Simulation summary

At the r²SCAN+rVV10 level, BaMg2BiSb (P3m1) (at 300 K) shows a κL along a in a single 100 nm grain of 3.6 W m⁻¹ K⁻¹, a single-grain lattice thermal conductivity κl (b axis, 100 nm grain) of 3.6 W m⁻¹ K⁻¹ and a lattice thermal conductivity κL of an individual 100 nm crystallite along the c axis of 2.7 W m⁻¹ K⁻¹. At the r²SCAN+rVV10 and r²SCAN level, BiSbTeSe2 (R3m) shows an elastic stiffness constant C11 of 84.7 GPa, an elastic stiffness constant C12 of 23.0 GPa, an elastic stiffness constant C13 of 19.5 GPa, an elastic stiffness constant C33 of 35.7 GPa, an elastic stiffness constant C44 of 17.9 GPa and an elastic stiffness constant C14 of -9.3 GPa.